DFT results

A two-dimensional (2D) nanosheet of BiSbSe3 (in-plane ε_xx = ε_yy = +4.8%) was studied in GGA-PBEsol, where its mean distance to the nearest neighbour equals 2.890 Å, its height between the outermost atoms equals 6.561 Å, its shortest distance from Bi to its first shell of neighbours equals 2.876 Å and its longest distance from Bi to its first shell of neighbours equals 3.085 Å.